DFT results

Crystal & Space group & Case & Functional & Remark & Result \\
\hline
TiScBr6 & R-3 & - & rVV10 & - & density of states within about 0.2 eV of the Fermi energy 0.635 states/eV per atom; spin polarisation in the vicinity of the Fermi level 99.99 %; largest on-site spin moment 0.887 Bohr magnetons \\
WTe₃ & Cmcm & - & HSE06 & - & density of states within about 0.2 eV of the Fermi energy 0.247 states/eV per atom \\
HfTiRh6 & P4/mmm & +1.2% biaxial strain in the (001) plane & r²SCAN+SOC & - & density of states within about 0.2 eV of the Fermi energy 0.876 states/eV per atom \\
Cs2Ru4As3P & Amm2 & - & WC & - & density of states within about 0.2 eV of the Fermi energy 0.568 states/eV per atom \\
PdBaBN & P4/nmm & at the lattice parameters of CaPdBN & PBEsol & - & density of states within about 0.2 eV of the Fermi energy 0.168 states/eV per atom \\
HfZrAg & P4/nmm & - & PBEsol & - & density of states within about 0.2 eV of the Fermi energy 0.612 states/eV per atom; Hill-averaged shear modulus GH 45.36 GPa; VRH Young's modulus 120.7 GPa; elastic stiffness constant C11 178.0 GPa; elastic stiffness constant C12 63.57 GPa; elastic stiffness constant C13 108.7 GPa \\
FeTa₆P₂ & P-62m & +3.38% shear, axes [1-100] and [11-20] & TM & - & density of states within about 0.2 eV of the Fermi energy 0.690 states/eV per atom \\
NbPt3 & Pmmn & -0.5% biaxial strain in the (100) plane & WC & - & density of states within about 0.2 eV of the Fermi energy 0.601 states/eV per atom \\
Sn₂AgSb & P4/mmm & - & BEEF-vdW & - & density of states within about 0.2 eV of the Fermi energy 0.577 states/eV per atom; average Fermi velocity 9.294 10⁵ m/s \\
Al₅FeMn₄ & P4/mmm & - & MN15-L & doubtful & density of states within about 0.2 eV of the Fermi energy 0.471 states/eV per atom; spin polarisation in the vicinity of the Fermi level -18.09 %; largest on-site spin moment 3.506 Bohr magnetons \\
Fe₂CuAuO₄ & P-6m2 & -1.2% biaxial strain parallel to (0001) & SCAN+rVV10 & - & density of states within about 0.2 eV of the Fermi energy 0.351 states/eV per atom; spin polarisation in the vicinity of the Fermi level -57.70 %; largest on-site spin moment 4.078 Bohr magnetons; ΔE vs. the undeformed cell 3.246 meV per atom; average of the two in-plane principal stresses (tension taken as positive) -3.123 GPa \\
AlNi₄Nb & F-43m & - & PBEsol & - & density of states within about 0.2 eV of the Fermi energy 1.042 states/eV per atom; Hill-averaged shear modulus GH 90.89 GPa; VRH Young's modulus 239.1 GPa; elastic stiffness constant C11 308.8 GPa; elastic stiffness constant C12 169.6 GPa; elastic stiffness constant C44 108.7 GPa \\
TlAgSr₂ & P2₁/m & at the lattice parameters of Sr₂AgAl & WC & - & density of states within about 0.2 eV of the Fermi energy 0.726 states/eV per atom \\
AlPb₂Mn₅ & I4/mmm & - & PBEsol+SOC & - & density of states within about 0.2 eV of the Fermi energy 0.947 states/eV per atom; largest on-site spin moment 2.843 Bohr magnetons; magnitude of the largest atomic orbital magnetic moment 0.043 Bohr magnetons \\
Ga₂NbTi₂ & P4/mbm & - & SCAN+rVV10 & - & density of states within about 0.2 eV of the Fermi energy 0.933 states/eV per atom \\
Ni₄PdCo₂Mn & P-4m2 & - & LDA & - & density of states within about 0.2 eV of the Fermi energy 1.589 states/eV per atom; spin polarisation in the vicinity of the Fermi level -24.88 %; largest on-site spin moment 2.508 Bohr magnetons \\